We ran RPBE ΔSCF on r²SCAN+rVV10 geometries on a surface Co atom (bonded to 9 Co, and to Cl of the adsorbate; 0.2 Å above the adsorbate-free surface's top heavy atom; one of 3 alike) beside intact adsorbed AlCl3 on adsorbate-free Co(0001) (θ = 1.19 nm⁻²) (remark: its lab check passed, but had no case like this; at best metastable, as a reacted form is lower; about the mean of a spin-split line) and found that its ΔE_B(Co 2p3/2) relative to the substrate line is -0.20 eV.